First-principles data

At the DLPNO-CCSD(T)/CBS//B3LYP-D4 plus ωB97M-V/SMD solvation level, the aqueous oxidation of the Si-Si bond of SiH3-SiH3 (a cluster model of silicon) by H2O2 (multistep oxidation in 1 M etchant with 3 extra explicit solvent waters) (remark: this method missed its lab check; the change with temperature is unreliable) shows a log10 of the Eyring rate constant per bond (s⁻¹) at 80 °C and 1 M etchant of -9.8.

According to ωB97M-V/C-PCM//B3LYP-D4, Si–Ge bond cleavage in SiF3-GeH3 (a cluster model of SiGe) by OH⁻ in aqueous solution (1 M etchant, 3 more waters treated explicitly, associative channel) (remark: this method missed its lab check; the change with temperature is unreliable; ωB97M-V's barriers for Ge and SiGe are far above those from measured etch rates) has a log10 of the Eyring rate constant per bond (s⁻¹) at 80 °C and 1 M etchant of 4.7.

According to LC-ωPBE-D3(BJ)/SMD//B3LYP-D4, Hf–O bond cleavage in Hf(OH)3-OHf(OH)3 (a cluster model of HfO2) by HF2⁻ in aqueous solution (plus 3 explicit H2O, etchant conc. 1 M, route beginning with attachment of the incoming group to the metal) (remark: this method missed its lab check; the change with temperature is unreliable; the metal has fewer neighbors than in many solids, so may react far more easily than its film; the metal may hold too few waters; ωB97M-V's barriers on metals are below measured ones; forms with a further bridge, which can be much lower, were left out) has a log10 of the Eyring rate constant per bond (s⁻¹) at 80 °C and 1 M etchant of 5.7.

At the PBE0-D3(BJ)/SMD//B3LYP-D4 level, the aqueous cleavage of the Si-O bond of Si(CH3)2-O in the ring Si(CH3)2O(SiH2O)2 (a cluster model of a low-k organosilicate) by HF (1 M etchant, 3 more waters treated explicitly, associative channel) (remark: this method missed its lab check; the change with temperature is unreliable) shows a log10 of the Eyring rate constant per bond (s⁻¹) at 80 °C and 1 M etchant of -2.3.

According to r²SCAN-D4/SMD//B3LYP-D4, the reaction in which OH⁻ cleaves the B–O bond of the borosilicate glass model fragment BF2-OSi(OH)3 in an aqueous medium (1 M etchant, 3 more waters treated explicitly, associative channel) (remark: this method missed its lab check; the change with temperature is unreliable; rough, as its top isn't a saddle) has a log10 of the Eyring rate constant per bond (s⁻¹) at 80 °C and 1 M etchant of 0.0.

According to LC-ωPBE-D3(BJ)/SMD//B3LYP-D4, the aqueous oxidation of the Si-H bond of Si(OSiH3)3-H (a cluster model of silicon's native oxide) by H2O2 with H3O⁺ (3 further explicit waters, etchant at 1 mol/L, its parts already together, multistep oxidation) (remark: this method missed its lab check; the change with temperature is unreliable) has a lg(k/s⁻¹) per bond from Eyring theory at 80 °C and c(preassociated etchant) = 1 mol/L of -8.4.

According to r²SCAN-D4/SMD//B3LYP-D4, the aqueous cleavage of the Si-O bond of Si(OH)3-OH by HO2⁻ (keeping its O-O bond) (1 M etchant, 3 more waters treated explicitly, associative channel) (remark: this method missed its lab check; the change with temperature is unreliable) has a log10 of the Eyring rate constant per bond (s⁻¹) at 80 °C and 1 M etchant of 4.6.

At the PBE0-D3(BJ)/SMD//B3LYP-D4 level, Si-N bond breaking by 2 HF (aqueous, Si3N4 cluster model SiF3-N(SiH3)2) (associative mechanism, 3 additional explicit waters, preformed etchant complex at 1 mol/L) (remark: this method missed its lab check; the change with temperature is unreliable; ωB97M-V's Si-N barriers are far below those from measured etch rates) shows a lg(k/s⁻¹) per bond from Eyring theory at 80 °C and c(preassociated etchant) = 1 mol/L of 4.7.

According to PBE0-D3(BJ)/SMD//B3LYP-D4, the aqueous cleavage of the Si-H bond of SiH(SiH3)2-H (a cluster model of silicon) by OH⁻ (no further explicit waters, etchant at 1 mol/L, associative path) (remark: this method missed its lab check; the change with temperature is unreliable; with so few waters the separated reactants lie too high, so the etchant seems too reactive) has a log10 of the Eyring rate constant per bond (s⁻¹) at 80 °C and 1 M etchant of 6.7.

At the ωB97M-V/C-PCM//B3LYP-D4 level, Hf-O bond breaking by NH3(aq) in HfO2 modeled as a Hf(OH)3-OHf(OH)3 cluster (plus 3 explicit H2O, etchant conc. 1 M, route beginning with attachment of the incoming group to the metal) (remark: this method missed its lab check; the change with temperature is unreliable; the metal has fewer neighbors than in many solids, so may react far more easily than its film; the metal may hold too few waters; ωB97M-V's barriers on metals are below measured ones; forms with a further bridge, which can be much lower, were left out) shows a log10 of the Eyring rate constant per bond (s⁻¹) at 80 °C and 1 M etchant of 1.0.

According to LC-ωPBE-D3(BJ)/SMD//B3LYP-D4, Al–N hydrolysis (cluster: Al(OH)2(H2O)-NHAl(OH)2(H2O), model for: AlN, reagent and solvent: water) (hydrolysis pathway, in pure water, 3 extra water molecules treated explicitly) (remark: this method missed its lab check; the change with temperature is unreliable; the metal has fewer neighbors than in many solids, so may react far more easily than its film; the metal may hold too few waters; ωB97M-V's barriers on metals are below measured ones; forms with a further bridge, which can be much lower, were left out) has a base-10 logarithm of the per-bond Eyring rate (s⁻¹) in neat water at 80 °C of 3.0 and a base-10 logarithm of the per-bond Eyring rate (s⁻¹) in neat water at 160 °C of 3.2.

At the LC-ωPBE-D3(BJ)/SMD//B3LYP-D4 level, the aqueous cleavage of the Si-Si bond of Si(SiH3)F2-SiH3 (a cluster model of silicon) by HO2⁻ (keeping its O-O bond) (3 further explicit waters, etchant at 1 mol/L, associative path) (remark: this method missed its lab check; the change with temperature is unreliable; rough, as its top isn't a saddle) shows a log10 of the Eyring rate constant per bond (s⁻¹) at 80 °C and 1 M etchant of 1.9.

At the LC-ωPBE-D3(BJ)/SMD//B3LYP-D4 level, Si–O bond cleavage in the silicon oxynitride cluster model Si(NH2)2(OH)-OSiH3 by F⁻ in aqueous solution (1 M etchant, 3 more waters treated explicitly, associative channel) (remark: this method missed its lab check; the change with temperature is unreliable) shows a log10 of the Eyring rate constant per bond (s⁻¹) at 80 °C and 1 M etchant of -0.3.

According to r²SCAN-D4/SMD//B3LYP-D4, Ge-Sn bond breaking by HF(aq) in GeSn modeled as a GeH2(OH)-SnH3 cluster (1 M etchant, 3 more waters treated explicitly, associative channel) (remark: this method missed its lab check; the change with temperature is unreliable) has a log10 of the Eyring rate constant per bond (s⁻¹) at 80 °C and 1 M etchant of -3.4.